SiMeCl3 adsorbed on hydroxylated anatase TiO2(001), with 4.7 terminal OH per nm², coverage 0.78 per nm², intact; r2SCAN+rVV10 (remark: the real surface's reconstruction is left out); shortest interfacial Cl-Ti bond, adsorbate Cl to substrate Ti 2.49 angstrom; shortest interfacial Si-O bond, adsorbate Si to substrate O 1.66 angstrom; d_min(H···Cl) for O-H···Cl hydrogen bonds donated by the surface 2.35 angstrom; largest change in Si-Cl bond length on adsorption 0.291 angstrom; largest change in Si-C bond length on adsorption 0.014 angstrom; largest change in C-H bond length on adsorption -0.004 angstrom